Formula	Case	Theory	Remark	lg of the substrate-to-substrate uptake rate ratio, W(110) divided by Si₃N₄, T = 150 °C	lg of the substrate-to-substrate uptake rate ratio, W(110) divided by Si₃N₄, T = 250 °C	lg of the substrate-to-substrate uptake rate ratio, W(110) divided by Si₃N₄, T = 350 °C
clean W(110) vs. a-Si₃N₄ bearing 4.3 NH₂/nm² and 4.3 NH/nm²	initial uptake of tetrakis(dimethylamido)hafnium after the inhibitor 3-hexyne (100 Pa; a layer with a one-molecule gap in each cell wherever it stays), precursor at 10 Pa	transition-state theory on r2SCAN+rVV10 (no better than guessing on published processes)	this method missed its lab check on sticking probabilities; first steps on ideal surfaces, not a film's selectivity; one patch of a glass that a learned potential made; the slab has a lower form; this approach missed its lab check on selectivity; uptake on W(110) is rough	-6.6	-5.7	-4.9